{"formula": "ZrNi3Zn2", "sg": "P-3m1", "xc": "OFR2", "density of states within about 0.4 eV of the Fermi energy [states/eV per atom]": 0.635}
{"formula": "monoclinic calcium yttrium hafnium arsenide CaY2HfAs4", "sg": "P2/m", "case": "neutral Y vacancy (site 1 of 2), 32-atom cell", "xc": "HSEsol", "density of states within about 0.4 eV of the Fermi energy [states/eV per atom]": 0.236}
{"formula": "orthorhombic uranium technetium carbide UTcC2", "sg": "Pnma", "case": "N dopant on a C site (next to 2 Tc and 4 U), 6.25% N", "xc": "r2SCAN+SOC", "density of states within about 0.4 eV of the Fermi energy [states/eV per atom]": 1.147}
{"formula": "tetragonal yttrium gold aluminum silicide YAu2Al4Si", "sg": "P4/nmm", "case": "Pt dopant on an Au site (5-fold site), 1 in 8", "xc": "r²SCAN", "density of states within about 0.4 eV of the Fermi energy [states/eV per atom]": 0.222}
{"formula": "tetragonal Rh4Co intermetallic", "sg": "I4/m", "xc": "PBEsol", "density of states within about 0.4 eV of the Fermi energy [states/eV per atom]": 1.406, "spin polarization P close to the Fermi level [%]": -1.83, "largest on-site spin moment [μB]": 1.577}
{"formula": "ZrTi2InB", "sg": "P2/m", "case": "Nb substituting for Zr, 1 in 6", "xc": "GAM", "density of states within about 0.4 eV of the Fermi energy [states/eV per atom]": 0.656}
{"formula": "tetragonal NbFePd14 intermetallic", "sg": "P4/mmm", "xc": "r²SCAN", "density of states within about 0.4 eV of the Fermi energy [states/eV per atom]": 0.914, "spin polarization P close to the Fermi level [%]": -13.35, "largest on-site spin moment [μB]": 3.608}
{"formula": "Hf2NiSi2", "sg": "C2/m", "xc": "EV93", "remark": "doubtful: the average over energy may be far from the value at the Fermi level itself, and can even change the other way", "density of states within about 0.4 eV of the Fermi energy [states/eV per atom]": 0.483}
{"formula": "hexagonal strontium rhodium nitride Sr3RhN3", "sg": "P63/m", "case": "neutral native Sr interstitial, 28-atom cell", "xc": "HSE06", "density of states within about 0.4 eV of the Fermi energy [states/eV per atom]": 0.240}
{"formula": "Au9Cu", "sg": "P2/m", "xc": "MS-B86bl", "density of states within about 0.4 eV of the Fermi energy [states/eV per atom]": 0.279}
{"formula": "trigonal TiV3C2P2", "sg": "P3m1", "case": "neutral vanadium vacancy (site 2 of 3), 32-atom cell", "xc": "PBEsol", "density of states within about 0.4 eV of the Fermi energy [states/eV per atom]": 0.415}
{"formula": "rhombohedral strontium cobalt zinc oxide Sr3CoZnO6", "sg": "R-3c", "xc": "PBEsol", "density of states within about 0.4 eV of the Fermi energy [states/eV per atom]": 0.348, "spin polarization P close to the Fermi level [%]": -78.98, "largest on-site spin moment [μB]": 0.725}
{"formula": "rhombohedral Ba8Sr6Ir intermetallic", "sg": "R-3", "case": "neutral Sr vacancy, 30-atom cell", "xc": "HSE06", "density of states within about 0.4 eV of the Fermi energy [states/eV per atom]": 1.040}
{"formula": "rhombohedral Ca3Au4 intermetallic", "sg": "R-3", "case": "Zn dopant on an Au site (site 1 of 3), 1 in 16", "xc": "r2SCAN+SOC", "density of states within about 0.4 eV of the Fermi energy [states/eV per atom]": 0.429}
{"formula": "tetragonal palladium nickel telluride Pd9Ni2Te", "sg": "P4/mmm", "case": "neutral Te-on-Pd antisite defect (site 4 of 4), 24-atom cell", "xc": "LDA", "density of states within about 0.4 eV of the Fermi energy [states/eV per atom]": 1.297, "spin polarization P close to the Fermi level [%]": -17.14, "largest on-site spin moment [μB]": 0.540}
{"formula": "trigonal Hf2TiS2Se4", "sg": "P-3m1", "case": "neutral S vacancy, 36-atom cell", "xc": "r²SCAN", "remark": "doubtful: the average over energy may be far from the value at the Fermi level itself, and can even change the other way", "density of states within about 0.4 eV of the Fermi energy [states/eV per atom]": 0.300}
{"formula": "orthorhombic hafnium niobium phosphide HfNb2P", "sg": "Cmcm", "case": "Ti dopant on a Hf site, 1 in 6", "xc": "HSE06", "density of states within about 0.4 eV of the Fermi energy [states/eV per atom]": 0.348}
{"formula": "rhombohedral Sc4PtZn2Ga intermetallic", "sg": "R-3m", "case": "neutral Zn-on-Sc antisite defect (8-fold site), 32-atom cell", "xc": "HSE06", "density of states within about 0.4 eV of the Fermi energy [states/eV per atom]": 0.396}
{"formula": "cubic V6MnIn intermetallic", "sg": "Pm-3", "case": "Ti dopant on a Mn site, 1 in 4", "xc": "r²SCAN", "density of states within about 0.4 eV of the Fermi energy [states/eV per atom]": 1.049}
{"formula": "trigonal chromium niobium molybdenum nitride Cr2NbMoN4", "sg": "P3m1", "xc": "AM05", "density of states within about 0.4 eV of the Fermi energy [states/eV per atom]": 0.527}
{"formula": "rhombohedral Co3PdNi3 intermetallic", "sg": "R3", "xc": "PBEsol", "density of states within about 0.4 eV of the Fermi energy [states/eV per atom]": 1.148, "spin polarization P close to the Fermi level [%]": -63.43, "largest on-site spin moment [μB]": 1.748}
{"formula": "TaNb6C3N4", "sg": "Cm", "case": "neutral Nb vacancy (site 4 of 6), 42-atom cell", "xc": "PBEsol", "density of states within about 0.4 eV of the Fermi energy [states/eV per atom]": 0.407}
{"formula": "hexagonal yttrium gold silicide YAuSi", "sg": "P-6m2", "case": "neutral Au vacancy, 36-atom cell", "xc": "HSE12s", "density of states within about 0.4 eV of the Fermi energy [states/eV per atom]": 0.474}
{"formula": "monoclinic hafnium zirconium nitride Hf3ZrN2", "sg": "C2/m", "case": "F dopant on a N site (next to 4 Hf and 2 Zr), 1 in 12", "xc": "r2SCAN+rVV10", "density of states within about 0.4 eV of the Fermi energy [states/eV per atom]": 0.579}
{"formula": "orthorhombic Hf6CN5", "sg": "Cmmm", "xc": "PBEsol", "density of states within about 0.4 eV of the Fermi energy [states/eV per atom]": 0.262, "arithmetic mean of the Voigt and Reuss shear moduli [GPa]": 176.3, "Young's modulus (Voigt–Reuss–Hill average) [GPa]": 436.9, "Poisson's ratio (Voigt–Reuss–Hill average)": 0.239, "polycrystalline longitudinal elastic wave velocity v_l [km/s]": 6.099, "transverse elastic wave velocity in the polycrystal [km/s]": 3.572}
{"formula": "tetragonal palladium zinc tin germanide Pd4Zn2SnGe", "sg": "P4/mmm", "case": "neutral Pd vacancy, 32-atom cell", "xc": "HSE06", "density of states within about 0.4 eV of the Fermi energy [states/eV per atom]": 0.310}
{"formula": "orthorhombic Mo2RhNi intermetallic", "sg": "Pmmm", "case": "neutral Rh vacancy, 32-atom cell", "xc": "r2SCAN+rVV10", "density of states within about 0.4 eV of the Fermi energy [states/eV per atom]": 0.805}
{"formula": "La6SnP2Se3", "sg": "P-1", "xc": "r2SCAN+SOC", "density of states within about 0.4 eV of the Fermi energy [states/eV per atom]": 0.359}
{"formula": "monoclinic W4Ir4MnCo7 intermetallic", "sg": "Cm", "case": "close pair", "xc": "r2SCAN+rVV10", "density of states within about 0.4 eV of the Fermi energy [states/eV per atom]": 0.610, "spin polarization P close to the Fermi level [%]": -7.09, "net magnetic moment of the simulation cell (spin only) [μB]": 17.35, "largest on-site spin moment [μB]": 3.185}
{"formula": "cubic NbCo5 intermetallic", "sg": "F-43m", "case": "Mo dopant on a Nb site, 1 in 4", "xc": "AM05", "remark": "doubtful", "density of states within about 0.4 eV of the Fermi energy [states/eV per atom]": 1.483, "spin polarization P close to the Fermi level [%]": -57.94, "net magnetic moment of the simulation cell (spin only) [μB]": 22.42, "largest on-site spin moment [μB]": 1.559}
{"formula": "orthorhombic Pt5AuZn2 intermetallic", "sg": "Pbam", "case": "neutral Zn-on-Pt antisite defect (site 3 of 3), 32-atom cell", "xc": "r²SCAN", "density of states within about 0.4 eV of the Fermi energy [states/eV per atom]": 0.653}
{"formula": "orthorhombic zirconium gallium oxide Zr3GaO", "sg": "Cmcm", "case": "neutral Ga-on-Zr antisite defect (15-fold site), 30-atom cell", "xc": "r2SCAN+D3(BJ)+SOC", "density of states within about 0.4 eV of the Fermi energy [states/eV per atom]": 0.530}